GGA-PBE predicts that Li3CrSb2 [I-42d, tetragonal] has an E_f of -0.28 eV per atom.

r²SCAN predicts that magnesium selenate [Pnma, orthorhombic] has a computed smallest valence-to-conduction band separation at the same k-point of 4.39 eV.

r²SCAN gives HfMo2 [Fd-3m, cubic] a magnetization M of 0.00 μB/atom.

r2SCAN+U predicts that FeNF3 [P4/mmm, tetragonal] has a current spin polarization P (maximized over direction) of 0.0 %, a maximal altermagnetic spin-splitting energy of 0.00 eV and a mean altermagnetic band splitting of 0.000 eV.

r²SCAN predicts that LaMg2ZnN3 [P63/mmc, hexagonal] has a mean atomic volume of 14.0 Å³/atom.

r²SCAN gives CuAuO2 [C2/m] a density ρ of 9.57 g/cm3, a decomposition energy ΔEd (compound minus competing phases) of 24 meV atom⁻¹, a cohesive energy of 3.71 eV per atom and a density of states at the Fermi level of 0.47 per eV per atom.

r²SCAN gives KCu4MgV3O13 [P21/m, monoclinic] a density ρ of 4.28 g/cm3, a decomposition energy ΔEd (compound minus competing phases) of 12 meV atom⁻¹ and a cohesive energy of 5.09 eV per atom.

r²SCAN gives YCuGa [Imm2] a magnetization M of 0.00 μB/atom.

GGA-PBE predicts that NaBF4 [P3121] has an elastic shear modulus of 8.2 GPa and a Young's modulus of 20 GPa.

r2SCAN+rVV10 gives Na2BiSb [P212121, orthorhombic] a magnetization M of 0.00 μB/atom.

r2SCAN+rVV10 gives K2PdClF3 [Amm2, orthorhombic] a density ρ of 3.45 g/cm3, a decomposition energy ΔEd (compound minus competing phases) of -1 meV atom⁻¹ and a cohesive energy of 3.69 eV per atom.

GGA-PBE gives Mn2Au [P6/mmm, hexagonal] a magnetization M of 0.00 μB/atom.